Calculated properties

DD-PBE0 on HSE06 geometries gives a substitutional C atom adjacent to the H interstitial in silicon (Si) (charge 0, spin 1/2, about C3v symmetry, nucleus: Si with 4 Si at 2.35 to 2.37 Å, 3.86 Å from the atom with the most spin, mean of 6 alike) (remark: the isotropic part lacks core polarization) an isotropic ²⁹Si hyperfine coupling a of -7.29 MHz and an axial ²⁹Si hyperfine coupling b (A∥ = a + 2b) of -0.62 MHz.